DFT results

Crystal  Functional  Reactant Re-P distance to the leaving group [Å]  Overall Wiberg-Mayer bond order between the leaving ligand and the rest of the complex  Relaxed force constant (1/compliance constant) of the scissile bond [N/m]  Total Bader charge of the departing ligand in the reactant complex [e]  Vertical bond dissociation energy, electronic energy only [kJ/mol]
the gas-phase reaction ReCp(CO)2(PF3) → ReCp(CO)2 + PF3  PBE0-D3(BJ)  2.209  0.95  317  -0.09  318